B at the bcc Mo Σ5(001) twist boundary, interstitial, 2.01 solute atoms per nm² by r²SCAN + Landauer transport (remark: this method missed its lab check on pure metals' clean boundaries; may not be converged) => segregation-induced change in GB specific resistance 0.18 fΩ m², resistance–area product (RA) 1.30 fΩ m², average probability of electron reflection 61.6 %, G/A (Landauer) 0.4746 ×10¹⁵ S/m²
Ti at the Σ7 (21-30)[0001] symmetric tilt grain boundary in hcp Ru, substituting for Ru, 1.64 solute atoms per nm² by PBEsol + Landauer transport (remark: the same calculation in r2SCAN missed its lab check on pure metals' clean boundaries; may not be converged) => segregation-induced change in GB specific resistance 0.083 fΩ m², resistance–area product (RA) 0.662 fΩ m², average probability of electron reflection 49.1 %, G/A (Landauer) 0.7422 ×10¹⁵ S/m²
Co at the fcc Cu Σ13(431)[1̄11] STGB, substituting for Cu, 1.02 solute atoms per nm² by r²SCAN + Landauer transport (remark: this method missed its lab check on pure metals' clean boundaries; the functionals differ widely on the added resistance; what a magnetic solute adds depends strongly on the functional; may not be converged) => segregation-induced change in GB specific resistance 0.020 fΩ m², resistance–area product (RA) 0.162 fΩ m², average probability of electron reflection 15.8 %, G/A (Landauer) 0.9742 ×10¹⁵ S/m²
Ti substituting for Sc at the Σ5 (310)[001] symmetric tilt grain boundary in L12 Al₃Sc, 1.89 solute atoms per nm² by PBEsol + Landauer transport (remark: the same calculation in r2SCAN missed its lab check on pure metals' clean boundaries; may not be converged) => segregation-induced change in GB specific resistance -0.050 fΩ m², resistance–area product (RA) 1.71 fΩ m², average probability of electron reflection 49.8 %, G/A (Landauer) 0.2914 ×10¹⁵ S/m²
Al_Ni at the 35.4° Σ27 (1 4̄ 1)/(1̄1 4̄ 5) asymmetric GB in NiAl (CsCl structure), lowest arrangement found, 3.83 antisite atoms per nm² by LAK + Landauer transport (remark: the same calculation in r2SCAN missed its lab check on pure metals' clean boundaries; includes any change in the boundary's own structure) => segregation-induced change in GB specific resistance 0.243 fΩ m²
tungsten at a Σ5 coincidence-site-lattice symmetric tilt boundary in fcc Ir, (310) plane and [001] tilt axis, substituting for Ir, 4.28 solute atoms per nm² by r²SCAN + Landauer transport (remark: this method missed its lab check on pure metals' clean boundaries; may not be converged) => segregation-induced change in GB specific resistance 0.184 fΩ m², resistance–area product (RA) 0.973 fΩ m², average probability of electron reflection 66.5 %, G/A (Landauer) 0.6837 ×10¹⁵ S/m²
chlorine at a Σ5 (001) twist grain boundary in face-centered cubic rhodium, substituting for Rh, 1.38 solute atoms per nm² by PBEsol + Landauer transport (remark: the same calculation in r2SCAN missed its lab check on pure metals' clean boundaries; may not be converged) => segregation-induced change in GB specific resistance 0.045 fΩ m², resistance–area product (RA) 0.466 fΩ m², average probability of electron reflection 52.4 %, G/A (Landauer) 1.125 ×10¹⁵ S/m²
S substituting for Al at the Σ3 (112)[11̄0] symmetric tilt grain boundary in CsCl-type RuAl, 2.29 solute atoms per nm² by PBEsol + Landauer transport (remark: the same calculation in r2SCAN missed its lab check on pure metals' clean boundaries; may not be converged) => segregation-induced change in GB specific resistance 0.149 fΩ m², resistance–area product (RA) 0.771 fΩ m², average probability of electron reflection 51.3 %, G/A (Landauer) 0.6657 ×10¹⁵ S/m²
interstitial O at the Σ11 (113)[1-10] symmetric tilt grain boundary in fluorite CoSi2, 2.13 solute atoms per nm² by PBEsol + Landauer transport (remark: the same calculation in r2SCAN missed its lab check on pure metals' clean boundaries; may not be converged) => segregation-induced change in GB specific resistance 0.38 fΩ m², resistance–area product (RA) 2.26 fΩ m², average probability of electron reflection 64.6 %, G/A (Landauer) 0.2864 ×10¹⁵ S/m²
oxygen-containing 52.2° asymmetric Σ75 boundary with GB planes (3 4̄ 0) and (2 1̄1 10) in bcc tungsten, lowest arrangement found, 2.66 solute atoms per nm² by PBEsol + Landauer transport (remark: the same calculation in r2SCAN missed its lab check on pure metals' clean boundaries; the solute changed the boundary's structure; a lower structure may exist) => segregation-induced change in GB specific resistance 0.1 fΩ m², resistance–area product (RA) 1.58 fΩ m², average electron reflection coefficient, incident from the (3 4̄ 0) grain 58.2 %, average electron reflection coefficient, incident from the (2 1̄1 10) grain 58.8 %, G/A (Landauer) 0.3704 ×10¹⁵ S/m²
copper at a Σ5 coincidence-site-lattice symmetric tilt boundary in fcc Al, (210) plane and [001] tilt axis, interstitial, 2.8 solute atoms per nm² by PBEsol + Landauer transport (remark: the same calculation in r2SCAN missed its lab check on pure metals' clean boundaries; may not be converged) => segregation-induced change in GB specific resistance -0.014 fΩ m², resistance–area product (RA) 0.372 fΩ m², average probability of electron reflection 35.7 %, G/A (Landauer) 0.9600 ×10¹⁵ S/m²
C_i at the asymmetric 104° (2 3̄ 5)/(1̄ 0 1̄) GB in NiSi (MnP type), site ranked 3 of 147 from the most stable by a learned potential, 0.79 solute atoms per nm² by LAK + Landauer transport (remark: the same calculation in r2SCAN missed its lab check on pure metals' clean boundaries; may depend on the cell's size; may not be converged) => segregation-induced change in GB specific resistance -0.121 fΩ m², resistance–area product (RA) 1.89 fΩ m², average electron reflection coefficient, incident from the (2 3̄ 5) grain 51.2 %, average electron reflection coefficient, incident from the (1̄ 0 1̄) grain 54.6 %, G/A (Landauer) 0.2802 ×10¹⁵ S/m²